We ran harmonic transition-state theory on RPBE//rev-vdW-DF2 on the surface reaction CH3N_ads → CH3_ads + N_ads on single-crystal Cu(111) and found that its log10(k1/s⁻¹), forward step, T = 200 °C is -9.4, its log10(k1/s⁻¹), forward step, T = 300 °C is -5.4, its log10(k1/s⁻¹), forward step, T = 400 °C is -2.6 and its log10 of the reverse rate coefficient in s⁻¹ per surface site at 300 °C, for unit coverages of the reacting species is 7.3.
We ran harmonic transition-state theory on r2SCAN+rVV10//rev-vdW-DF2 on the dissociation of MoO(OH)Cl2* into MoOCl2* and OH* on Mo/N-terminated β-Mo2N(001) (remark: the same calculation in rev-vdW-DF2 missed its lab check on barriers; may include the slab's own magnetism) and found that its log10(k1/s⁻¹), forward step, T = 200 °C is 2.7, its log10(k1/s⁻¹), forward step, T = 300 °C is 4.6, its log10(k1/s⁻¹), forward step, T = 400 °C is 6.0 and its log10 of the reverse rate coefficient in s⁻¹ per surface site at 300 °C, for unit coverages of the reacting species is 11.9.
When RuH(PF3)2_ads → Ru(PF3)2_ads + H_ads on aluminum-terminated RuAl(100) is calculated with harmonic transition-state theory on rev-vdW-DF2 (remark: this method missed its lab check on barriers), the log10(k1/s⁻¹), forward step, T = 200 °C is 4.4, the log10(k1/s⁻¹), forward step, T = 300 °C is 6.0, the log10(k1/s⁻¹), forward step, T = 400 °C is 7.1 and the log10 of the reverse rate coefficient in s⁻¹ per surface site at 300 °C, for unit coverages of the reacting species is 8.6.
When the dissociation step *CHCC → *CH + *C2 on the (0001) facet of Ru is calculated with harmonic transition-state theory on rev-vdW-DF2 (remark: this method missed its lab check on barriers), the log10(k1/s⁻¹), forward step, T = 200 °C is 2.4, the log10(k1/s⁻¹), forward step, T = 300 °C is 4.2, the log10(k1/s⁻¹), forward step, T = 400 °C is 5.4 and the log10 of the reverse rate coefficient in s⁻¹ per surface site at 300 °C, for unit coverages of the reacting species is 2.1.
We ran harmonic transition-state theory on RPBE//rev-vdW-DF2 on cyclo[CCHCHCHCHCH]_ads → cyclo[CCCHCHCHCH]_ads + H_ads at the rhodium (211) surface and found that its log10(k1/s⁻¹), forward step, T = 200 °C is 6.0, its log10(k1/s⁻¹), forward step, T = 300 °C is 7.3, its log10(k1/s⁻¹), forward step, T = 400 °C is 8.1 and its log10 of the reverse rate coefficient in s⁻¹ per surface site at 300 °C, for unit coverages of the reacting species is 6.4.
When SiOC(CH3)(CHC(CH3)(O))(a) fragmentation to acac(a) + Si(a) on (110)-oriented molybdenum (acac: acetylacetonate) is calculated with harmonic transition-state theory on r2SCAN+rVV10//rev-vdW-DF2 (remark: the same calculation in rev-vdW-DF2 missed its lab check on barriers; the saddle has no imaginary mode on a rigid slab), the log10(k1/s⁻¹), forward step, T = 200 °C is 12.1, the log10(k1/s⁻¹), forward step, T = 300 °C is 12.2, the log10(k1/s⁻¹), forward step, T = 400 °C is 12.3 and the log10 of the reverse rate coefficient in s⁻¹ per surface site at 300 °C, for unit coverages of the reacting species is 3.2.
When the reaction Si(CH3)2(OC(CH3)(CHC(CH3)(O)))* → Si(CH3)(OC(CH3)(CHC(CH3)(O)))* + CH3* on Ni(111) is calculated with harmonic transition-state theory on RPBE//rev-vdW-DF2, the log10(k1/s⁻¹), forward step, T = 200 °C is 5.8, the log10(k1/s⁻¹), forward step, T = 300 °C is 7.0, the log10(k1/s⁻¹), forward step, T = 400 °C is 7.8 and the log10 of the reverse rate coefficient in s⁻¹ per surface site at 300 °C, for unit coverages of the reacting species is 7.0.
We ran harmonic transition-state theory on rev-vdW-DF2 on the reaction SiH2N(CH3)2* → N(CH3)2* + SiH2* on Si-terminated IrSi(011) (axes b < a < c) (remark: this method missed its lab check on barriers) and found that its log10(k1/s⁻¹), forward step, T = 200 °C is 7.8, its log10(k1/s⁻¹), forward step, T = 300 °C is 8.8, its log10(k1/s⁻¹), forward step, T = 400 °C is 9.5 and its log10 of the reverse rate coefficient in s⁻¹ per surface site at 300 °C, for unit coverages of the reacting species is 10.4.
We ran harmonic transition-state theory on optB88-vdW//rev-vdW-DF2 on the fragmentation of surface-bound CH2CC into surface-bound CH2 and C2 on the silicon-terminated (10-11) face of MoSi2 in its hexagonal form (remark: the same calculation in rev-vdW-DF2 missed its lab check on barriers; the surface itself rearranges; the barrier may be too low, as DFT didn't follow the whole path) and found that its log10(k1/s⁻¹), forward step, T = 200 °C is 3.1, its log10(k1/s⁻¹), forward step, T = 300 °C is 4.8, its log10(k1/s⁻¹), forward step, T = 400 °C is 6.0 and its log10 of the reverse rate coefficient in s⁻¹ per surface site at 300 °C, for unit coverages of the reacting species is 6.2.
When AlHBr_ads → AlH_ads + Br_ads on aluminum-terminated Al3Ti(110) is calculated with harmonic transition-state theory on optB88-vdW//rev-vdW-DF2 (remark: the same calculation in rev-vdW-DF2 missed its lab check on barriers), the log10(k1/s⁻¹), forward step, T = 200 °C is 10.6, the log10(k1/s⁻¹), forward step, T = 300 °C is 11.1, the log10(k1/s⁻¹), forward step, T = 400 °C is 11.3 and the log10 of the reverse rate coefficient in s⁻¹ per surface site at 300 °C, for unit coverages of the reacting species is 12.4.
We ran harmonic transition-state theory on optB88-vdW//rev-vdW-DF2 on CH2NH* → CHNH* + H* on the Si-terminated tetragonal WSi2(112) surface (remark: the same calculation in rev-vdW-DF2 missed its lab check on barriers) and found that its log10(k1/s⁻¹), forward step, T = 200 °C is 2.0, its log10(k1/s⁻¹), forward step, T = 300 °C is 3.9, its log10(k1/s⁻¹), forward step, T = 400 °C is 5.3, its log10 of the reverse rate coefficient in s⁻¹ per surface site at 300 °C, for unit coverages of the reacting species is 5.1 and its log10 of the reaction probability per incident gas molecule at 300 °C is 0.0.
When the reaction Co(tmeda)Cl* + AlH(CH3)2Cl* → Co(tmeda)(CH3)Cl* + AlH(CH3)Cl* on Al/Co-terminated CoAl(110) (tmeda: tetramethylethylenediamine) is calculated with harmonic transition-state theory on r2SCAN+rVV10//rev-vdW-DF2 (remark: the same calculation in rev-vdW-DF2 missed its lab check on barriers; the energy of spin polarization is rev-vdW-DF2's; may be too high, as its change with spin is borrowed; only an estimate, as no saddle converged; the slab's lower magnetic state isn't used), the log10 of the forward reaction rate per site in s⁻¹ at unit coverages and 200 °C is 1.0, the log10 of the forward reaction rate per site in s⁻¹ at unit coverages and 300 °C is 2.8, the log10 of the forward reaction rate per site in s⁻¹ at unit coverages and 400 °C is 4.1 and the log10 of the reverse rate coefficient in s⁻¹ per surface site at 300 °C, for unit coverages of the reacting species is 3.0.
When the reaction ScCl3* + Al* → ScCl2* + AlCl* on Al/Sc-terminated Al3Sc(111) precovered with 16.4 Al per nm² (slab cell with a surface area of 1.16 nm²) is calculated with harmonic transition-state theory on optB88-vdW//rev-vdW-DF2 (remark: the same calculation in rev-vdW-DF2 missed its lab check on clean surfaces' barriers; the surface itself rearranges; the layer rearranges into a lower form than its reference; an adsorbed state may be short-lived; may be too fast, as any rise to the separated fragments isn't counted), the log10 of the forward reaction rate per site in s⁻¹ at unit coverages and 200 °C is 5.6, the log10 of the forward reaction rate per site in s⁻¹ at unit coverages and 300 °C is 6.9 and the log10 of the forward reaction rate per site in s⁻¹ at unit coverages and 400 °C is 7.8.
We ran harmonic transition-state theory on optB88-vdW//rev-vdW-DF2 on the reaction cyclo[CH(O)CHCHCHCHCH]* → C6H6* + O* on Ir(111) (remark: the same calculation in rev-vdW-DF2 missed its lab check on barriers) and found that its log10(k1/s⁻¹), forward step, T = 200 °C is 0.3, its log10(k1/s⁻¹), forward step, T = 300 °C is 2.6, its log10(k1/s⁻¹), forward step, T = 400 °C is 4.2 and its log10 of the reverse rate coefficient in s⁻¹ per surface site at 300 °C, for unit coverages of the reacting species is -2.1.
When CH2NH* → CH2* + NH* on Si-terminated Mo3Si(110) is calculated with harmonic transition-state theory on optB88-vdW//rev-vdW-DF2 (remark: the same calculation in rev-vdW-DF2 missed its lab check on barriers), the log10(k1/s⁻¹), forward step, T = 200 °C is 0.0, the log10(k1/s⁻¹), forward step, T = 300 °C is 2.4, the log10(k1/s⁻¹), forward step, T = 400 °C is 4.1, the log10 of the reverse rate coefficient in s⁻¹ per surface site at 300 °C, for unit coverages of the reacting species is -0.7 and the log10 of the reaction probability per incident gas molecule at 300 °C is -1.6.
We ran harmonic transition-state theory on rev-vdW-DF2 on loss of one H atom from adsorbed CH3CCHCCH2 to the surface, forming CH2CCHCCH2* and H*, on Al-terminated CuAl2(001) (θ phase) (remark: this method missed its lab check on barriers) and found that its log10(k1/s⁻¹), forward step, T = 200 °C is 2.9, its log10(k1/s⁻¹), forward step, T = 300 °C is 4.5, its log10(k1/s⁻¹), forward step, T = 400 °C is 5.7 and its log10 of the reverse rate coefficient in s⁻¹ per surface site at 300 °C, for unit coverages of the reacting species is 8.9.
We ran harmonic transition-state theory on rev-vdW-DF2 on the reaction Ti(N(CH3)2)2Cl2* → Ti(CH3NCH2)(N(CH3)2)Cl2* + H* on Al-terminated γ-TiAl(110) (remark: this method missed its lab check on barriers) and found that its log10(k1/s⁻¹), forward step, T = 200 °C is 0.7, its log10(k1/s⁻¹), forward step, T = 300 °C is 2.9, its log10(k1/s⁻¹), forward step, T = 400 °C is 4.5, its log10 of the reverse rate coefficient in s⁻¹ per surface site at 300 °C, for unit coverages of the reacting species is 1.5 and its log10 of the reaction probability per incident gas molecule at 300 °C is -0.1.
We ran harmonic transition-state theory on RPBE//rev-vdW-DF2 on the reaction SiF* → F* + Si* on Co/Si-terminated CoSi(100) and found that its log10(k1/s⁻¹), forward step, T = 200 °C is 4.9, its log10(k1/s⁻¹), forward step, T = 300 °C is 6.3, its log10(k1/s⁻¹), forward step, T = 400 °C is 7.2 and its log10 of the reverse rate coefficient in s⁻¹ per surface site at 300 °C, for unit coverages of the reacting species is 6.8.
We ran harmonic transition-state theory on rev-vdW-DF2 on SiH2N(CH3)2_ads → SiHN(CH3)2_ads + H_ads on silicon-terminated TaSi2(10-12) (remark: this method missed its lab check on barriers) and found that its log10(k1/s⁻¹), forward step, T = 200 °C is 9.3, its log10(k1/s⁻¹), forward step, T = 300 °C is 10.0, its log10(k1/s⁻¹), forward step, T = 400 °C is 10.5 and its log10 of the reverse rate coefficient in s⁻¹ per surface site at 300 °C, for unit coverages of the reacting species is 9.3.
When the reaction Ni(tmeda)Cl2* → Ni(CH3N(CH2)CH2CH2N(CH3)CH3)Cl2* + H* on Al/Ni-terminated NiAl(110) precovered with 6.1 Cl per nm² (1.64 nm² cell, tmeda: tetramethylethylenediamine) is calculated with harmonic transition-state theory on r2SCAN+rVV10//rev-vdW-DF2 (remark: the same calculation in rev-vdW-DF2 missed its lab check on clean surfaces' barriers; the search may have missed a lower arrangement of the layer; the barrier may be too low, as DFT didn't follow the whole path; may be too fast, as any rise to the separated fragments isn't counted; may be bound too weakly, as this method favours another spin), the log10(k1/s⁻¹), forward step, T = 200 °C is 2.1, the log10(k1/s⁻¹), forward step, T = 300 °C is 4.2 and the log10(k1/s⁻¹), forward step, T = 400 °C is 5.6.
We ran harmonic transition-state theory on optB88-vdW//rev-vdW-DF2 on the reaction CH2OH* → CH2* + OH* on Hf/N-terminated HfN(100) (remark: the same calculation in rev-vdW-DF2 missed its lab check on barriers; the program warned about an electronic state) and found that its log10(k1/s⁻¹), forward step, T = 200 °C is 9.5, its log10(k1/s⁻¹), forward step, T = 300 °C is 10.2, its log10(k1/s⁻¹), forward step, T = 400 °C is 10.7 and its log10 of the reverse rate coefficient in s⁻¹ per surface site at 300 °C, for unit coverages of the reacting species is -2.2.
We ran harmonic transition-state theory on rev-vdW-DF2 on SiBr2N(CH3)2(ads) → SiBrN(CH3)2(ads) + Br(ads) on TiSi(210) (Si termination, b < c < a setting) (remark: this method missed its lab check on barriers) and found that its log10(k1/s⁻¹), forward step, T = 200 °C is 12.3, its log10(k1/s⁻¹), forward step, T = 300 °C is 12.3, its log10(k1/s⁻¹), forward step, T = 400 °C is 12.3 and its log10 of the reverse rate coefficient in s⁻¹ per surface site at 300 °C, for unit coverages of the reacting species is 10.9.
We ran harmonic transition-state theory on RPBE//rev-vdW-DF2 on the reaction TaF5* + H* → TaF4* + HF* on Al-terminated Al3Ta(110) (remark: the saddle has no imaginary mode on a rigid slab) and found that its log10 of the forward reaction rate per site in s⁻¹ at unit coverages and 200 °C is -5.1, its log10 of the forward reaction rate per site in s⁻¹ at unit coverages and 300 °C is -2.0, its log10 of the forward reaction rate per site in s⁻¹ at unit coverages and 400 °C is 0.2 and its log10 of the reverse rate coefficient in s⁻¹ per surface site at 300 °C, for unit coverages of the reacting species is 3.7.
We ran harmonic transition-state theory on rev-vdW-DF2 on SiH2CH3* → CH3* + SiH2* on Si-terminated CoSi2(111) (remark: this method missed its lab check on barriers) and found that its log10(k1/s⁻¹), forward step, T = 200 °C is 4.6, its log10(k1/s⁻¹), forward step, T = 300 °C is 5.9, its log10(k1/s⁻¹), forward step, T = 400 °C is 6.8 and its log10 of the reverse rate coefficient in s⁻¹ per surface site at 300 °C, for unit coverages of the reacting species is 5.8.